r²SCAN+rVV10 run on Ge dangling bond with three Ge back-bonds in the near-interface region of Ge(001) covered by GeO2, 0.9 Å into the Ge from interface 1, total charge 0, reaction: Ge-H + H2O → Ge-OH + H2 (remark: one path at one site in one model; not checked against measurements) finished: EIS − [E(neutral passivated site) + E(H2O, gas)] = -0.38 eV, energy of the activated complex (ref. charge-neutral passivated site alone and free H2O) = 1.37 eV
r²SCAN+rVV10 run on silicon dangling bond with three silicon back bonds near the interface of HfO2 on SiO2/Si(001), 0.6 Å into the Si from interface 4, the lower (001) face of Si against SiO2, total charge 0, reaction: Si-H + H2O → Si-OH + H2 (remark: one path at one site in one model; an end point may not be fully relaxed; the path dips below its start; not checked against measurements) finished: EIS − [E(neutral passivated site) + E(H2O, gas)] = 0.01 eV
r2SCAN run on Si4O5N2 on Si(001), Si dangling bond (backed by three Si, a model of the Pb1 centre) near the interface, 1.0 Å into the Si from interface 2, total charge 0, reaction: Si-H + H2O → Si-OH + H2 (remark: one path at one site in one model; the bonds that change differ from those named; not checked against measurements) finished: EIS − [E(neutral passivated site) + E(H2O, gas)] = -0.28 eV, energy of the activated complex (ref. charge-neutral passivated site alone and free H2O) = 1.82 eV
r2SCAN run on a Si dangling bond (backed by two O and one Si) near the interface of SiO2 on Si(110), 1.4 Å into the amorphous SiO2 from interface 1, total charge 0, reaction: Si-H + H2O → Si-OH + H2 (remark: one path at one site in one model; not checked against measurements) finished: EIS − [E(neutral passivated site) + E(H2O, gas)] = -0.42 eV, energy of the activated complex (ref. charge-neutral passivated site alone and free H2O) = 1.23 eV